DFT results

[collision-limit rate theory on ωB97M-V//ωB97X-D3(BJ)] gas-phase SiH2Cl2 activation by RhCl(CO)2 through oxidative addition to yield RhH(SiHCl2)Cl(CO)2 (remark: this method missed its lab check on rates; no saddle was found, and the real rate may be far lower; may be far slower at low pressure): upper-bound log₁₀[k_∞(100 °C)/(cm³ molec⁻¹ s⁻¹)] = -9.6, upper-bound log₁₀[k_∞(200 °C)/(cm³ molec⁻¹ s⁻¹)] = -9.5, upper-bound log₁₀[k_∞(300 °C)/(cm³ molec⁻¹ s⁻¹)] = -9.5, upper-bound log₁₀[k_∞(400 °C)/(cm³ molec⁻¹ s⁻¹)] = -9.4
[ωB97M-V/SMD//B3LYP-D4 with 12 explicit outer waters and a learned potential's vibrations] the aqueous conversion of [YF5(H2O)]²⁻ (octahedral, singlet) to [YF5(H2O)2]²⁻ (capped trigonal prismatic, singlet), balanced by liquid water (remark: not checked against measurements; unsure by about 10 kJ/mol): standard free energy change ΔG° at 25 °C = 26.0 kJ/mol
[ωB97M-V/SMD//B3LYP-D4] water attack on cluster-modeled InSb (InCl2(H2O)-SbH2) with In-Sb bond rupture in aqueous solution, 3 extra explicit H2O, pure water, hydrolysis reaction (remark: this method missed its lab check; the change with temperature is unreliable; the metal has fewer neighbors than in many solids, so may react far more easily than its film; the metal may hold too few waters; ωB97M-V's barriers on metals are below measured ones): overall free-energy barrier ΔG‡ (80 °C, largest climb from the reactants or any earlier minimum) = 132.8 kJ/mol, log10 of the Eyring rate constant per bond (s⁻¹) in pure water at 80 °C = -6.8, overall free-energy barrier ΔG‡ (160 °C, largest climb from the reactants or any earlier minimum) = 147.0 kJ/mol, log10 of the Eyring rate constant per bond (s⁻¹) in pure water at 160 °C = -4.8
[PBEsol on rescaled r2SCAN geometries] Ag [Fm-3m], free-standing 0.24 nm thick (111) film, 1 atomic layer (remark: this method missed its lab check on elements' work functions): electron work function = 4.82 eV
[scalar-relativistic r2SCAN] pair of neutral Na and Pt atoms in vacuum, lowest electronic state found, positive when Pt carries the partial positive charge: permanent dipole moment (PDM) at R = 1.2 Å = -1.70 D, permanent dipole moment (PDM) at R = 1.3 Å = -4.63 D, permanent dipole moment (PDM) at R = 1.4 Å = -5.19 D, permanent dipole moment (PDM) at R = 1.5 Å = -5.13 D, permanent dipole moment (PDM) at R = 1.6 Å = -5.07 D, permanent dipole moment (PDM) at R = 1.8 Å = -5.15 D
[r2SCAN+rVV10 with PBEsol's Born charges and ε∞] perovskite cell of 4 SrTiO3 units with 1 of its strontium atoms replaced by barium, (001) film clamped to the lattice of SrRuO3, space group Pm, pseudocubic axes a ≤ b, single domain at 0 K and fixed strain (remark: this method missed its lab check; for one orientation of the dopants; the cell is polar, so this may be a frozen ferroelectric's response; omits the quantum motion that keeps real SrTiO3 non-polar): smallest principal static dielectric constant ε_s,min = 83.1, second-largest principal static dielectric constant = 950, static dielectric constant κ along the highest-permittivity principal axis = 1340
[RPBE+D4] Mo(110) under a methylated silica monolayer that faces it with 2 methyl groups and 2 hydroxyl groups per Si8O12 cell, as a model for low-κ dielectrics (remark: not checked against measurements; an idealized interface; its dispersion energy is unsure): adhesion energy = 0.331 J m-2
[DFT-HSE06] tetragonal TiSrO3 [I4/mcm, No. 140], titanium-site magnesium, charge -1, spin 1/2, about C1 symmetry, nucleus: O with 2 Ti at 1.88 to 2.03 Å and 2 Sr at 2.63 to 2.66 Å, 2.77 Å from the atom with the most spin (remark: this charge is never the stable one; some of the distortion may be the host's own): Fermi contact hyperfine coupling a_iso of ¹⁷O = -1.75 MHz, uniaxial hyperfine constant b of the oxygen-17 nucleus (A∥ = a + 2b) = -3.01 MHz, e²qQ/h for ¹⁷O = -1.20 MHz, quadrupolar asymmetry parameter η_Q = 0.43, Voronoi spin population of the atom = 0.014 electrons, local p-channel spin population (PAW-sphere projection) = 0.014 electrons
[r2SCAN+rVV10] HBr adsorption complex on clean Co(0001), non-dissociative adsorption, θ = 1.19 nm⁻² (remark: at best metastable, as a reacted form is lower in r2SCAN+rVV10): E_def(surface) = 0.04 eV, deformation energy of the adsorbate = 0.00 eV, adsorbate-surface interaction energy relative to the deformed fragments = -0.41 eV, adsorption energy contribution from nonlocal vdW correlation = -0.20 eV, ZPE change on adsorption = 0.02 eV, maximum adsorbate vibrational wavenumber (harmonic approximation) = 2484 cm⁻¹
[ωB97M-V//ωB97X-D3(BJ)] gaseous BFCl, name: chlorofluoroboron: E(cation, optimized) − E(cation, neutral geometry) = -1.66 eV, energy of the relaxed anion relative to the anion at the neutral geometry = -0.60 eV
[ωB97X-D3(BJ)] gaseous RhH(CO)4, name: tetracarbonylhydridorhodium: maximum C–Rh–H valence angle = 180 °
[HSE06-D3(BJ)//r2SCAN+rVV10] a-Ta2O5 (4.7 OH/nm²), reaction O-H* + HfCp2Me2 → O-Hf(C5H5)2Me* + CH4 (HfCp2Me2 = bis(cyclopentadienyl)dimethylhafnium), 1.27 nm² of surface per supercell (remark: not checked against measurements; one patch of a glass that a learned potential made; the slab has a lower form): energy of the adsorbed products relative to the separated reactants = -3.37 eV, reaction energy between isolated reactants and isolated products = -3.11 eV, by-product desorption energy = 0.26 eV
[HSE06+D3(BJ)] an O vacancy near the interface of amorphous HfO2 on monolayer WS2, 5.2 Å into the amorphous HfO2 from interface 1, at a site bonded to 4 Hf (remark: one site in one model; includes a wider rearrangement of the stack; not converged with the cell's size; a lower structure may be missing; this method missed its lab check): effective correlation energy U for defect charge q = +1 = -1.69 eV
[DFT-r2SCAN] amorphous InGaZnO4, O atom (bonded to 1 Ga and 3 Zn; to 1 Ga and 2 Zn without the defect; 3.26 Å from the defect) at an O vacancy holding one H (charge +1; as H on metal; the missing O was bonded to 1 In, 1 Ga and 2 Zn; nearest metals Ga at 1.9 Å, Zn at 2.3 Å, Zn at 2.4 Å, In at 2.5 Å and Zn at 3.2 Å) (remark: not checked against measurements; a learned potential made the glass; without the cell's charged background, about 0.2 eV higher per unit of positive charge; with the core hole its sign may differ): initial-state chemical shift of the O 1s binding energy from its mean in the defect-free film = -0.03 eV, initial-state contribution to the O 1s binding energy shift, referenced to the same atom with no defect present = 0.25 eV
[optB88-vdW//rev-vdW-DF2] Si2* → 2 Si* on the Al-terminated (110) surface of Al3Ti (remark: not checked against measurements): reaction energy at infinite separation of the adsorbed species = -0.15 eV
[optB88-vdW//rev-vdW-DF2] SiHI adsorbate on TaSi2(10-12), Si-terminated (remark: the same calculation in rev-vdW-DF2 missed its lab check): reaction energy to form it from the gases SiH4, HI and H2 = -1.60 eV
[scalar-relativistic Hartree-Fock] pair of neutral Zr and Sb atoms in vacuum, head-on approach along the lowest potential curve found, at the stated c.m. energy (remark: not checked against measurements): classical turning point at 1000 eV = 0.703 Å, classical turning point at 3000 eV = 0.4974 Å
[HSE06+rVV10 on r2SCAN+rVV10 geometries] Mg single atom on pristine 1T-phase ZrS2 monolayer, free-standing (remark: the same calculation in r2SCAN+rVV10 missed its lab check; may not be converged): E_bind at the most favourable binding site, free-atom reference, positive when bound = 1.65 eV, relative energy of the permeation transition state (reference: isolated atom) = 1.93 eV
[ωB97M-V//ωB97X-D3(BJ)] gaseous Ru(CO)3(NCMe)⁺, cation of: (acetonitrile)tricarbonylruthenium: spin multiplicity of the ground state = 2
[r2SCAN+rVV10//rev-vdW-DF2] hexagonal AlTi3 [P6_3/mmc, No. 194]: harmonic formation enthalpy at 298 K = -0.310 eV per atom
[DFT-r2SCAN] [1-210] symmetric tilt grain boundary with boundary plane (40-43) in hcp Ru: shortest Ru–Ru interatomic distance = 2.47 Å
[DFT-r2SCAN] 4H-SiC:P (P63mc, [P] = 1.3×10²¹ cm⁻³, 2.78% of C sites), periodic array of neutral dopants, site beside 4 Si (hexagonal), at the undoped r2SCAN lattice, site symmetry 3m (remark: not checked against measurements; another form is close in energy, and other methods may prefer it): average distance from P to its nearest neighbors = 2.137 Å, shortest nearest-neighbour bond length at the phosphorus atom = 2.132 Å, maximum nearest-neighbour distance of P = 2.151 Å, shift of P away from its nominal lattice site = 0.00 Å, average nearest-neighbor distance of the replaced atom in the undoped crystal = 1.886 Å, mean normal strain (ε_xx + ε_yy + ε_zz)/3 on freeing the cell = 0.561 %
[DFT-r2SCAN] amorphous oxide with a metal composition of In:Ga:Zn = 1:2:1, interstitial H (charge 0; as H on metal; nearest metals Zn at 1.7 Å, Ga at 2.5 Å, Ga at 2.8 Å, Ga at 2.9 Å and In at 2.9 Å) (remark: not checked against measurements; a learned potential made the glass; this form is never the stable one in HSE06): root-mean-square width of the entire electron spin resonance spectrum arising from indium, gallium and hydrogen hyperfine interactions = 18.3 mT, standard deviation σ of the entire In, Ga and H hyperfine pattern in ESR after removing the nucleus with the largest contribution = 3.5 mT, spin PR (fraction of the ~170-atom supercell) = 0.034
[HSE06 on r2SCAN+rVV10 geometries] tetragonal (P42/nmc) ZrO2 with Y on 12.5% of the cation sites and F on 6.25% of the anion sites, stress-free, one quasi-random Zr28Y4O60F4 cell (remark: not checked against measurements): ΔE_HOMO relative to the polar Pca2_1 phase, aligned at the anions = -0.13 eV, CBO with respect to the polar Pca21 phase, aligned at the anions = 0.13 eV
[DFT-HSE06] α-Al2O3 [R-3c, No. 167], aluminum-site iridium, spin state with total moment 2 μB for defect charge +2 and 1 μB for defect charge +1 (remark: such values missed their lab check): Franck–Condon shift d_FC in charge state +2, from the geometry of charge state +1 = 0.97 eV, Huang–Rhys factor for lattice relaxation after the charge-state change +1 → +2, evaluated in charge state +2 = 12, effective mode energy in charge state +2, one-dimensional +2/+1 configuration coordinate = 70 meV, Franck–Condon shift d_FC in charge state +1, from the geometry of charge state +2 = 1.01 eV, Huang–Rhys factor for lattice relaxation after the charge-state change +2 → +1, evaluated in charge state +1 = 12, effective mode energy in charge state +1, one-dimensional +2/+1 configuration coordinate = 70 meV
[PBEsol on rescaled r2SCAN geometries] WN [Pm-3m], F trapped at a vacancy of N, F next to 4 W and 8 N, including the vacancy's formation, F taken from HF with release of H2, removed N referred to the pure element (remark: not checked against measurements): heat of solution without zero-point correction = 1.88 eV, ZPE-corrected solution energy (ZPE from r2SCAN) = 1.83 eV
[B3LYP-D4/C-PCM] sixth transition state in the aqueous cleavage of the Si-N bond of Si(NH2)2F-NHSiH3 (a cluster model of silicon nitride) by water (helped by NH4⁺), 3 further explicit waters, etchant at 1 mol/L, associative path; at this point: 2 H transfers: silicon–nitrogen separation along the bond to the leaving group = 1.896 Å, magnitude of the imaginary wavenumber = 1010 cm⁻¹
[HSE06 on r2SCAN geometries] cubic GaAs [F-43m, No. 216], (111) ESF, image separation of 52 Å (remark: a shift away from the gap comes only from the repetition; may be wrong, to judge by measurements): calculated bandgap narrowing = 0.007 eV, ΔE_v relative to the perfect crystal = 0.018 eV, E_CBM − E_CBM(perfect crystal) = 0.011 eV
[r2SCAN ΔSCF on r2SCAN+rVV10 geometries] hydroxylated wurtzite ZnO(0001), with 5.6 bridging OH per nm², surface Zn atom (bonded to 4 O; 1.3 Å below the adsorbate-free surface's top heavy atom; one of 2 alike) beside reacted EtOH (split into C2H5O (on Zn) and H (on O)), coverage 0.92 per nm² (remark: the slab has an unscreened polarization field; the slab's own field lowers the top's lines by roughly 0.2 eV against the substrate's; other products may be lower): Zn 2p3/2 core-level shift with respect to the substrate line = 0.63 eV, initial-state component of the Zn 2p3/2 binding energy shift with respect to the substrate line = 0.43 eV
[DFT-r2SCAN] cubic CdTe [F-43m, No. 216], 90-degree Shockley partial, Burgers vector 1/6⟨112⟩, line along ⟨110⟩, glide plane (111), core structure: glide set, unreconstructed, dipole array with cores 22 Å apart (remark: the same calculation in HSE06 missed its lab check; the cell has little or no gap, so it may not be converged; bands overlap or are partly filled): highest occupied level relative to the bulk VBM, over both cores (bulk band gap 1.17 eV) = 1.04 eV, lowest unoccupied level relative to the bulk VBM (over both cores, bulk band gap 1.17 eV) = 1.02 eV
[HSE06 ΔSCF on r2SCAN+rVV10 geometries] bare TiO2 anatase (101) surface, Cl atom (bonded to Ti of the surface) of the adsorbed product of the step MoO2Cl* → MoO2* + Cl* (earlier: MoO2Cl2 dissociates at its bond to Cl), at a coverage of 0.86/nm² (remark: its lab check passed, but had no case like this; the product may have lower forms): BE(Cl 2p3/2) relative to E_vac of the surface prior to adsorption (single-line experimental calibration) = 203.14 eV
[ωB97M-V/SMD//B3LYP-D4] water attack on the SiN_x model cluster Si(NH2)2(OH)-NHSiH3 in the aqueous phase with rupture of the Si–N bond, +3 explicit H2O, pure H2O, associative (remark: this method missed its lab check; ωB97M-V's Si-N barriers are far below those from measured etch rates): overall free-energy barrier ΔG‡ (25 °C, largest climb from the reactants or any earlier minimum) = 58.7 kJ/mol, log10 of the Eyring rate constant per bond (s⁻¹) in pure water at 25 °C = 2.5